| Crystal | Case | Functional | Remark | Adsorption energy (negative if bound) [eV] |
|---|---|---|---|---|
| GaMe3 adsorbed on amorphous SiO2 with 2.1 OSiMe3 and 2.1 OH per nm² | undissociated, 0.69 molecules/nm² | r²SCAN+rVV10 | not checked against measurements; distant slab atoms move, so it may depend on the cell's size; one small patch, and a learned potential made the glass; the surface is metastable, as it has a lower form | -0.79 |